Calculated properties

## magnesium interstitial in amorphous Pd80Si20, relaxed from the largest voids, site-averaged
r2SCAN results
remark: not checked against measurements; a learned potential made the glass; other atoms move most in some hops
solution energy at the easiest hop's saddle (against bulk Mg): -0.04 eV

## near-interface W vacancy in the amorphous HfO2/monolayer WSe2 stack, distance 3.2 Å from interface 2 into the WSe2 monolayer, site bonded to 6 Se atoms
r2SCAN+rVV10 results
remark: one site in one model; the carrier is trapped on other atoms nearby; a broken-symmetry spin state; the same calculation in HSE06 missed its lab check
transition level above valence band of monolayer WSe2 (-1/-2): 0.57 eV

## hexagonal La2O3 in P-3m1, Sn on La's site, net spin 1 μB at charge 0 and 0 μB at charge -1
r2SCAN results
remark: one charge is never the lowest (negative U); such values missed their lab check
relaxation energy (charge 0, from the geometry of charge -1): 1.10 eV
Huang Rhys factor (charge 0, from the geometry of charge -1): 28
effective phonon energy (charge 0, along the 0/-1 configuration coordinate): 34 meV
relaxation energy (charge -1, from the geometry of charge 0): 1.16 eV
Huang Rhys factor (charge -1, from the geometry of charge 0): 33
effective phonon energy (charge -1, along the 0/-1 configuration coordinate): 30 meV

## wurtzite ZnO (10-10) slab model (space group P63mc, 6 cation layers, no substrate), 2×1, bare, 1 Be for Zn per cell (34 Å²), dopants in the topmost cation layer
r2SCAN+rVV10 results
remark: not checked against measurements
solution energy (taking up wurtzite BeO and giving off wurtzite ZnO): 0.132 eV per Be
change on doping in the vacuum-level step (face near the dopants minus far face): -0.11 eV

## second transition state (TS2) of neutral aqueous hydrolysis of the Si–N bond in the Si3N4 cluster model SiF3–NHSiF3, 3 further explicit waters, in pure water, associative path; at this point: H transfer
B3LYP-D4/C-PCM results
Si-N distance (bond to the leaving group): 1.737 Å
magnitude of the imaginary frequency: 478 cm-1

## an extra Ge atom in amorphous sp²-bonded BN, charge +1, Fermi level at mid-gap, mean over cells' lowest sites
r2SCAN+rVV10 on r2SCAN geometries results
remark: not checked against measurements; the glass is a bond-switching model; the guest binds to a flaw of the glass in some cells; the glass settled further in some cells
solution energy (against bulk Ge): 0.73 eV
solution energy (against a free Ge atom): -3.33 eV

## hafnium silicate in I4_1/amd, #141, pair made of substitutional Al on the Si site and a H interstitial defect, charge +1, spin 1/2, about C1 symmetry, nucleus: Hf with 8 O at 2.05 to 2.31 Å, 2.2 Å from the atom with the most spin
PBEsol on HSE06 geometries results
net spin on the atom (in its Voronoi cell): -0.007 electrons

## clean InP(110) slab, etch step CF3I(g) → CF3 (on 1 In) + I (on 1 P) (CF3I breaking its C-I bond), 1.47 nm^2 surface supercell
rev-vdW-DF2//r2SCAN+rVV10 results
remark: not checked against measurements
adsorption energy before reaction (negative if bound): -0.59 eV
reaction energy (from the separated reactants to the product): -0.61 eV

## pristine (111) facet of Al, ordered monolayer of the carboxylic acid C7H5F9O2 (R-COOH → RCOO* + ½ H2, R = 1H,1H,2H,2H-perfluorohexyl), 2.9 molecules per square nanometre, with 1 in the computational cell
r2SCAN+rVV10 on rev-vdW-DF2 geometries results
remark: not checked against measurements; a thicker slab binds a little more weakly
reaction energy per molecule (from the uncoated surface and the gas, negative if favourable): -2.26 eV

## copper in Fm-3m, #225, ordered alloy with Sb substituting for 1 of 16 Cu atoms, neutral Cu15Sb cell of space group Im-3m, uniaxial tension along [110], other stress components relaxed
PBEsol results
remark: not checked against measurements; earlier instabilities weren't tested
ideal tensile strength (first peak of the true stress): 4.18 GPa
engineering tensile strain at the peak stress: 7.5 %
change in the ideal tensile strength from the pure host's: -26.3 %

## h-boron nitride, pair made of substitutional Mg on the B site and a N-on-B antisite, in the +2 charge state, C1 point group, lattice fixed at experiment
HSE06 results
bond length N-N (the shortest at the defect): 1.268 Å

## an O vacancy with added F near the interface of SiO2 on the polar faces of 4H-SiC, 3.1 Å into the amorphous SiO2 from interface 1, the Si face, (0001), of 4H-SiC against SiO2
TASK results
remark: one site in one model; shallow levels aren't counted
stable charge with the Fermi level at the VBM of 4H-SiC: 1 e
stable charge with the Fermi level at the CBM of 4H-SiC: -1 e

## interstitial O near the interface of amorphous Al2O3 on monolayer MoS2, 0.4 Å into the monolayer MoS2 from interface 1, bonded to 1 S at charge 0, bonded to 2 Al + 1 H at charge -2
r2SCAN+rVV10 results
remark: one site in one model; shallow levels aren't counted; includes a wider rearrangement of the stack; the defect moves or rebonds away from this site
stable charge across the gap of monolayer MoS2: 0.00 e

## MgZnO2 (Pmc21) with In on 3.12% of the Zn sites (6.6×10²⁰ cm⁻³), ordered alloy, periodic array of neutral dopants, at the undoped r2SCAN lattice, no spin-orbit coupling
r2SCAN results
remark: not checked against measurements
number of free electrons per dopant: 1

## rutile tin dioxide in P4_2/mnm, #136, pair made of substitutional Ga on the Sn site and a vacant O site, charge +2, spin 1/2, about Cs symmetry, nucleus: O with 1 Ga at 2.19 Å and 2 Sn at 2.20 to 2.21 Å, with the most spin
HSE06 results
principal ¹⁷O hyperfine value (smallest in size): 78.6 MHz
principal ¹⁷O hyperfine value (middle in size): 79.1 MHz
principal ¹⁷O hyperfine value (largest in size): -318 MHz
core-polarization part of the isotropic ¹⁷O hyperfine coupling: 115 MHz

## dissociation of adsorbed Al(CH3)3 into adsorbed Al(CH3)2 and CH3 on the Al/Ni-terminated NiAl(110) surface bearing 3.2 CH2CHCH2 per nm², cell cross-section 0.94 nm^2
r2SCAN+rVV10//rev-vdW-DF2 results
remark: this method puts whole depositions too far uphill
reaction energy (each species adsorbed separately): -0.28 eV